DFT results

[PBEsol on HSE06 geometries] 4H-carborundum in P63mc, complex formed by a vacant C site and substitutional vanadium on the Si site, 4H polytype, charge +1, spin 1, on the hexagonal site of C and the hexagonal site of Si, about C3v symmetry: net spin on all the C atoms = 0.17 electrons, net spin on all the Si atoms = 0.34 electrons, net spin on all the V atoms = 1.49 electrons